{"compound": "lithium bismuth arsenide Li6BiAs", "space_group": "#123", "method": "DFT-PBEsol", "elastic constant C13 [GPa]": 26.67, "elastic constant C33 [GPa]": 50.61, "elastic constant C44 [GPa]": 48.81, "Poisson's ratio (Hill average)": 0.184, "longitudinal speed of sound in a polycrystal [km/s]": 4.172, "transverse speed of sound in a polycrystal [km/s]": 2.596}